Formula, Space group, Functional, Result
monoclinic TaO2, "P21/c, #14", r2SCAN, ratio of bulk to shear moduli (K/G) 2.66; longitudinal wave speed c_L 6.14 km s⁻¹; transverse elastic wave velocity v_t 3.07 km s⁻¹; average sound speed v_avg 3.45 km s⁻¹; T_D 453 K; amorphous limit of the lattice thermal conductivity 1.3 W/m·K
Ru-1212 (RuCu2EuSr2O8), "P4/mmm, #123", HSE06, calculated smallest direct gap 1.65 eV
monoclinic AgS2O6F2, "P21/c, #14", r2SCAN shifted to the HSE06 gap, n(589 nm) for E ⊥ bc 1.83; n_b(589 nm) 2.02; RI at 589 nm (along c) 2.12
hexagonal Al3In2FeY3, "P-62m, #189", r2SCAN, average Bader volume of Y 16.9 Å^3; average Bader volume of Fe 23.8 Å^3; average Bader volume of In 32.8 Å^3; average Bader volume of Al 18.6 Å^3
Ti6C4Sb, Cmcm, r2SCAN, electric field gradient (EFG) V_zz at antimony nuclei 9.79 ×10²¹ V/m²; electric field gradient asymmetry η at the antimony nucleus 0.36; magnitude of C_Q(Sb) 129 MHz; highest nuclear quadrupole resonance frequency of antimony 37.6 MHz
orthorhombic RhRuNi, "Imm2, #44", r2SCAN, NN Ru–Rh separation 2.57 angstrom; NN Ni–Rh separation 2.58 angstrom
C22H18N2O4, P-1, r2SCAN+rVV10, effective mass of electrons along the crystallographic a axis 3.0 m_0
triclinic Ti11O14, "P-1, #2", r2SCAN+U, NN Ti–O separation 2.03 angstrom
monoclinic CuSeO3, "C2/m, #12", r2SCAN+rVV10 shifted to the HSE06 gap, refractive index n (λ → ∞) 2.02; optical dielectric constant 4.10; optical constant n at 589 nm 2.11; birefringence in the long-wavelength limit 0.332; birefringence Δn at 589 nm 0.396; Abbe number (ν_d) 13
orthorhombic CaGeSe2, "Pmn21, #31", r2SCAN+rVV10 shifted to the HSE06 gap, index of refraction for a-polarized light (589 nm) 4.50; n_b(589 nm) 3.51; RI at 589 nm (along c) 3.89
orthorhombic SnMg2Ca8, "Immm, #71", r2SCAN, "ħω_p (intraband, unscreened) 2.38 eV; smallest principal Drude plasma energy ħω_p 2.02 eV; lowest volume plasmon energy E_p 9.13 eV; quasi-static Q_LSPR (−ε_1/ε_2) at 633 nm 0.69; fraction of incident sunlight absorbed by an opaque specimen 38 %; daylight transmission at 10 nm thickness 47 %"
triclinic C13H16N2O2S, "P-1, #2", r2SCAN+rVV10, mean net atomic charge of C from Bader analysis 0.26 e; mean net atomic charge of H from Bader analysis 0.11 e; mean net atomic charge of O from Bader analysis -1.22 e; mean net atomic charge of N from Bader analysis -1.33 e; mean net atomic charge of S from Bader analysis 0.04 e
rhombohedral Zn3LaAs3, "R-3, #148", r2SCAN, 5d orbital population per La atom (occupied states) 2.0; 4f orbital population per La atom (occupied states) 0.2; normalized first moment of the occupied La 4f projected density of states about the VBM -1.51 eV; 3d orbital population per Zn atom (occupied states) 10; normalized first moment of the occupied Zn 3d projected density of states about the VBM -7.27 eV; 4s orbital population per As atom (occupied states) 1.7
orthorhombic Ga5Ru3La2, "Ibam, #72", r2SCAN, NN Ru–Ga separation 2.54 angstrom; NN La–Ru separation 3.09 angstrom
Ba4Ru3PoO12, C2/m, r2SCAN shifted to the HSE06 gap, refractive index n (λ → ∞) 2.80; optical dielectric constant 7.82; optical constant n at 589 nm 2.23; birefringence in the long-wavelength limit 0.955; birefringence Δn at 589 nm 0.173; threshold energy for direct absorption of 1 per micrometer 1.56 eV
orthorhombic Cd2Au2AgMgY3, "Amm2, #38", r2SCAN, "ħω_p (intraband, unscreened) 4.01 eV; smallest principal Drude plasma energy ħω_p 3.42 eV; lowest volume plasmon energy E_p 6.39 eV; quasi-static Q_LSPR (−ε_1/ε_2) at 633 nm 0.25; fraction of incident sunlight absorbed by an opaque specimen 38 %; daylight transmission at 10 nm thickness 26 %"
orthorhombic Pt2NiMgO6, "Cmmm, #65", r2SCAN+U, formation energy from the elements -1.3 eV atom⁻¹
rhombohedral Fe2C3O9, "R3, #146", HSE06, calculated smallest direct gap 3.47 eV
CaNi4Ir, Cmmm, r2SCAN, "ħω_p (intraband, unscreened) 3.91 eV; smallest principal Drude plasma energy ħω_p 3.32 eV; lowest volume plasmon energy E_p 8.89 eV; quasi-static Q_LSPR (−ε_1/ε_2) at 633 nm 0.29; fraction of incident sunlight absorbed by an opaque specimen 34 %; daylight transmission at 10 nm thickness 19 %"
tetragonal Co2CaSiB, "I4mm, #107", r2SCAN, N(E_F) 0.42 per eV per atom
Hf2Ni2Ir4B, I4/mmm, r2SCAN, optical reflectivity R at 450 nm 54 %; optical reflectivity R at 550 nm 55 %; optical reflectivity R at 633 nm 53 %; optical reflectivity R at 650 nm 53 %
orthorhombic V2LaSr3O8, "Amm2, #38", r2SCAN+U, formation energy from the elements -3.1 eV atom⁻¹
tetragonal MgLa2CaO, "P4/mmm, #123", r2SCAN+rVV10, worst-axis resistivity scaling figure of merit ρ_0 × λ 24.3 ×10⁻¹⁶ Ω m²
triclinic SrCuHF6, "P-1, #2", r2SCAN, NN H–F separation 1.15 angstrom; NN Cu–F separation 1.75 angstrom; NN Sr–F separation 2.49 angstrom